PBE+U gives BaEu2Au2 in R-3 a computed band gap on the k-point mesh, which may exceed the true gap (0 if below 0.1 eV) of 0.00 eV.